Calculated properties

DFT-PBEsol predicts that ordered AlAs0.5Sb0.5 (P-4m2) (-2% uniaxial strain along [100]) has an electron effective mass of 0.14 m_e. DFT (LDA) predicts that ordered Ti1.5Zr1.5C2 (P3m1) has a volume of 13.4 Å³/atom. PBE+D3(BJ) predicts that WMo3S8 (Pmm2) (-3% biaxial strain in the (010) plane) has a longest distance from W to its first shell of neighbours of 2.387 Å and a strain normal to the (010) plane of 1.053 %. DFT (LDA) predicts that a sheet of SnTiSe4 (+0.75% biaxial strain in its plane) has a work function of 5.83 eV. DFT-PBEsol gives In3BiO6 (R3) (+1% biaxial strain in the (0001) plane) a hole mass (harmonic mean over directions) of 2.266 m_e, an energy relative to the unstrained cell of 2.093 meV/atom and a mean in-plane stress, positive in tension of 2.625 GPa. SevenNet-0 (machine-learned potential) predicts that Cu5In3O4 (Cm) (-1% biaxial strain in the (010) plane) has a volume of 15.9 Å³/atom. PET-OMAD-S (machine-learned potential) gives ordered Zr0.5Ti0.5Si2 (Amm2) (+0.5% uniaxial strain along [010]) a volume of 15.1 Å³/atom. PW91 predicts that GaLi3 (Fm-3m) (remark: doubtful) has a mean Fermi velocity of 8.059 10⁵ m/s.